Calculated properties

r²SCAN predicts that the (-111) face of triclinic ordered NiGe0.125Si0.875 (No. 2) (spin-unpolarized) has a surface energy of 1.7 J/m2. r²SCAN gives the (103) face of tetragonal Al2Pt2Ca (No. 139) a surface energy of 1.2 J/m2. r²SCAN predicts that the (211) face of pyrochlore Tl2Ge2O7 (remark: may be polar) has a surface energy of 1.3 J/m2. r²SCAN predicts that the (201) face of tetragonal GaFe9 (No. 83) has a surface energy of 2.5 J/m2. r²SCAN predicts that the (321) face of cubic AgNb3 (No. 223) has a surface energy of 2.2 J/m2. r2SCAN+rVV10 gives the (001) surface of Ta12SnSe3 (P4mm) a surface energy of 0.3 J/m2. r2SCAN+rVV10 predicts that the (101) face of tetragonal K2SbOF5 (No. 104) has a surface energy of 0.2 J/m2. r²SCAN gives the (10-12) face of hexagonal Re2MgN4 (No. 194) a surface energy of 1.8 J/m2.